Compound & Symmetry & System & Theory & Mean density of states in a window of roughly ±0.2 eV centred on E$_{F}$ [states/eV per atom] \\
\hline
orthorhombic PtSi & Pnma & +2% biaxial strain in the (100) plane & PBE & 0.236 \\